Calculated properties

Calculations on WCrSi4C6 (P3m1) (+0.8% biaxial strain in the (0001) plane) with HSE yield a net magnetic moment μ of 0.2 μB/atom.